According to RPBE, S diffusion along the coincidence interface of Ir(111) with Si-terminated 3C-SiC(111) (4:3 heterointerface supercell, azimuthal angle 30°, misfit strain of 1.9% and 1.9% accommodated in SiC) (remark: the same calculation in r2SCAN missed its lab check; an idealized interface) has a diffusion barrier of the S_IrV_Ir pair along [-101] of 1.99 eV, a diffusion barrier of the S_IrV_Ir pair along [1-21] of 1.99 eV, an E_m of the S interstitial/interstitialcy along [-101] of 1.44 eV and an E_m of the S interstitial/interstitialcy along [1-21] of 1.44 eV.